First-principles data

* O-deficient, Mg-doped monoclinic Hf0.5Zr0.5O2 (P21/c), 3.12% of cation sites holding Mg and 1.56% of O sites empty for charge neutrality, in-plane lattice fixed to the polar phase's (001) plane at +3% biaxial strain, most stable orientation of this phase, one Zr16Hf15MgO63 special quasirandom structure: HSE06 on r2SCAN+rVV10 geometries (remark: not checked against measurements) relative energy (polar Pca2_1 film = 0) -123.2 meV per formula unit
* amorphous AlOF, ligand transfer F* + SOCl2 → Cl* + SOFCl, which hands Cl to a top Al atom (originally bonded to 4 F and 2 O), 1.39 nm² cell: r2SCAN+rVV10 (remark: this method missed its lab check on barriers; a higher saddle may lie on the way; a lower path may exist; includes a rearrangement after desorption; one site of one small amorphous model; the barrier may be largely the molecule's release from another site; the starting site has a lower form) effective barrier including desorption, defined as the largest rise from any state to a later state 1.43 eV
* β-gallium oxide (No. 12), Ca_Ga–N_O, charge +3, spin 1/2, on the O site with 3 Ga at a mean 1.91 Å and the Ga site with 6 O at a mean 2.00 Å, about C1 symmetry, nucleus: Ca with 5 O at 2.13 to 2.33 Å, part of the defect, 3.39 Å from the atom with the most spin: hybrid DFT (HSE06) (remark: the isotropic part lacks core polarization) isotropic ⁴³Ca hyperfine coupling a -0.24 MHz, anisotropic ⁴³Ca hyperfine constant b (A∥ = a + 2b) -0.22 MHz
* ordered Ga0.875Al0.125As (No. 216), C_i defect, ordered phase of the alloy: r2SCAN with HSE06 band edges (remark: a lower state may be missing; spin-orbit coupling matters here, and is left out) transition level ε(+1/0) measured from the VBM 0.28 eV, transition level ε(+1/0) measured down from the CBM 1.21 eV, transition level ε(0/−1) measured from the VBM 0.98 eV, transition level ε(0/−1) measured down from the CBM 0.51 eV
* amorphous In-Ga-Zn-O (In:Ga:Zn = 3:1:2), In atom (with a share of the trapped electrons; neighbours O at 2.17, 2.18, 2.19 and 2.20 Å; H at 2.41 Å; nearest metal Ga at 2.71 Å; 2.07 Å from the defect) at an O vacancy with one H 2.3 Å away (charge -1; as H on metal; the missing O was bonded to 3 In and 1 Ga; the metals nearest to the vacant site are Ga at 1.8 Å, In at 2.1 Å, In at 2.3 Å, In at 2.7 Å and Zn at 3.0 Å): DFT (r2SCAN) (remark: such values missed their lab check, which had only other elements; a learned potential made the glass; the structure isn't a minimum in HSE06; it may ionize in a larger cell; metals trap two of the electrons, and in HSE06 such forms are almost never as stable as charge +1) C_Q(¹¹⁵In) 207 MHz, EFG asymmetry parameter η 0.69
* clean Mo(110), surface Mo atom (bonded to H and 10 Mo; level with the adsorbate-free surface's top heavy atom; one of 2 alike) beside reacted SiH2(NHtBu)2 (split into C8H21N2Si (on Mo) and H (on Mo)), coverage = 0.65/nm2: RPBE ΔSCF on r2SCAN+rVV10 geometries (remark: its lab check passed, but had no case like this; other products may be lower) EB(Mo 3d5/2) (EF = 0, calibrated to one experimental line) 227.70 eV, EB(Mo 3d5/2) − EB(substrate Mo 3d5/2) -0.19 eV
* monoclinic ZrO2 (P21/c), interstitial N, net spin 0 μB at charge -1 and 1 μB at charge -2: DFT (r2SCAN) (remark: one charge is never the lowest (negative U)) mass-weighted structural difference ΔQ = (Σ mi ΔR_i²)^½ between charge states -1 and -2 7.44 amu^½ Å, max. atomic displacement, -1/-2 1.23 Å
* Ti3SiC2 (P63/mmc), interstitial Ir: DFT (r2SCAN) (remark: not checked against measurements) solution energy of Ir relative to bulk Ir -0.05 eV
* Mo at the Σ9 (221)[1-10] symmetric tilt grain boundary in fcc Rh, substituting on the most open Rh site, one solute atom per 0.87 nm²: DFT (r2SCAN) (remark: this method missed its lab check) solute segregation energy, referenced to a substitutional site in bulk Rh (negative values favour segregation) 0.08 eV
* am-Al2O3 with a surface OH concentration of 7.2 per nm², Hf atom (bonded to 4 N, and to O of the surface) of intact adsorbed Hf(NEtMe)4, coverage = 0.45/nm2: PBEsol ΔSCF on r2SCAN+rVV10 geometries (remark: not checked against measurements; one small patch, and a learned potential made the glass; the surface is metastable, as it has a lower form; at best metastable, as a reacted form is lower; less sure for a transition metal in a compound) Hf 4f7/2 binding energy shift relative to Hf bonded to 4 N in gas-phase Hf(NEtMe)4 0.70 eV
* (100)-oriented orthorhombic Hf0.5Zr0.5O2 on amorphous SiO2, O atom (bonded to 2 Hf at 2.01 to 2.28 Å and 1 Zr at 2.09 Å; 3.2 Å from the defect's centre; 2.9 Å into the orthorhombic Hf0.5Zr0.5O2 from the interface) at an O vacancy (charge -2; 4.5 Å into the orthorhombic Hf0.5Zr0.5O2 from the interface) in a stack: r2SCAN ΔSCF on HSE06 geometries (remark: atoms' shifts narrowly missed their lab check; one small model of the interface; the alloy is an ordered stand-in) O 1s core-level binding energy shift, referenced to the mean line inside orthorhombic Hf0.5Zr0.5O2 without the defect -0.96 eV
* reaction Ti(N(CH3)2)2Cl2* → Ti(N(CH3)2)2Cl* + Cl* on Al-terminated Al3Ti(110) precovered with 8.6 C per nm², slab cell with a surface area of 1.4 nm²: harmonic transition-state theory on optB88-vdW//rev-vdW-DF2 (remark: the same calculation in rev-vdW-DF2 missed its lab check on clean surfaces' barriers; the layer has a lower arrangement that the search missed; the barrier may be too high, as the path starts above the reactants' lowest state; the surface itself rearranges; counts from the reactant's rearranged layer; may include a further rebuilding of the surface; the barrier may be too low, as DFT didn't follow the whole path) log10 of the reactive sticking coefficient at 300 °C, neglecting site blocking by the layer 0.0